Q: What does r2SCAN+rVV10 give for the barium iridium tin nitride Ba$_2$IrSnN in No. 123?
A: The wavelength of the dip in R(λ) is 470 nm and the reflectivity at the dip is 38 %.

Task: estimate the r2SCAN result for the Ti-Pt-Zn compound TiPt$_9$Zn$_2$ in No. 123.
Answer: wavelength of the dip in R(λ) 400 nm and reflectivity at the dip 59 %

Q: What does r2SCAN give for the Y-Pt-Zn compound YPt$_4$Zn in No. 216?
A: The wavelength of the dip in R(λ) is 740 nm and the reflectivity at the dip is 48 %.

Task: estimate the r2SCAN result for Y3Pd5Ag in P63/mcm.
Answer: wavelength of the dip in R(λ) 510 nm and reflectivity at the dip 36 %